Calculated properties

1. wurtzite AlN with Ca on 8.33% of the cation sites and Hf on 8.33% of the cation sites, (0001) film at -1% biaxial strain, one quasi-random Al40Ca4Hf4N48 cell: r2SCAN+rVV10 CN_eff(Al) 3.9, average bond length lav of Al 1.893 Å, CN_eff(Ca) 4.0, average bond length lav of Ca 2.239 Å, CN_eff(Hf) 4.1, average bond length lav of Hf 2.044 Å
2. bare (0001)-oriented ruthenium surface, surface Ru atom (bonded to 9 Ru, and to N of the adsorbate; level with the adsorbate-free surface's top heavy atom; one of 3 alike) beside intact adsorbed benzotriazole, coverage 0.99 × 10¹⁴ cm⁻²: r2SCAN ΔSCF on r2SCAN+rVV10 geometries (remark: its lab check passed, but had no case like this) Fermi-referenced Ru 3d5/2 XPS binding energy calibrated to a single measured peak 279.72 eV, Ru 3d5/2 BE shift from the substrate signal -0.28 eV, Ru 3d5/2 XPS shift due to initial-state effects, measured from the substrate's own peak -0.24 eV, screening component of the substrate-referenced ruthenium 3d5/2 binding-energy shift -0.04 eV
3. a-InGaZnO4 (cooling rate 270 K/ps), O atom (bonded to 2 Ga and 1 Zn at 1.86 to 2.10 Å), pristine structure from quench run 8: LAK on r2SCAN geometries (remark: such values missed their lab check; a learned potential made the glass; the sign means little, as η is near 1) ¹⁷O quadrupolar coupling constant C_Q 2.47 MHz
4. gas-phase reaction IrCp(C4H6) → Ir(C4H6) + Cp, C4H6: butadiene: CCSD(T)//PBE0-D3(BJ) (remark: not checked against measurements) BDE at 298 K 531.3 kJ/mol